| Crystal | Space group | Theory | Result |
|---|---|---|---|
| Ti4ZnInN2 | P-6m2, No. 187 | PET-MAD-S 1.6 (machine-learned potential) | Hill-averaged shear modulus GH 90.12 GPa; E_VRH 221.6 GPa; c11 259.3 GPa; c12 68.31 GPa; c13 84.22 GPa; c33 236.1 GPa |
| K3BiF6 | R3 | DFT-PBEsol | total (electronic + ionic) dielectric constant 6 |